First-principles data

When Sn on In's site in calcite-type InBO3 (R-3c) (in the growth that favours it most) is calculated with r2SCAN with HSE06 band edges (remark: further charges may be stable), the formation energy with Fermi level in mid gap is -0.72 eV.
We ran r2SCAN+rVV10 with HSE06 band edges on a chlorine dopant on an oxygen site (ClO) in dehydroxylated pyrophyllite (Al2Si4O11) (site 1a: 0 0 0) (remark: further charges may be stable) and found that its emission width at 300 K (hole capture at charge -1) is 0.86 eV.
We ran r2SCAN with HSE06 band edges on a strontium monovacancy (VSr) in Sr2YTaO6 (P21/c) and found that its unpaired electrons (charge +4) is 0.00, its unpaired electrons (charge +1) is 1, its unpaired electrons (charge 0) is 0.00, its unpaired electrons (charge -1) is 1 and its unpaired electrons (charge -2) is 0.00.
We ran DFT-HSE06 on Be on In's site next to O on P's site in zinc-blende InP (F-43m) and found that its binding energy (positive if they attract) (Fermi level at the valence band's top) is 1.36 eV, its binding energy (positive if they attract) (Fermi level at mid-gap) is 0.75 eV, its binding energy (positive if they attract) (Fermi level at the conduction band's bottom) is 0.54 eV and its binding energy (positive if they attract) (between neutral defects) is 1.89 eV.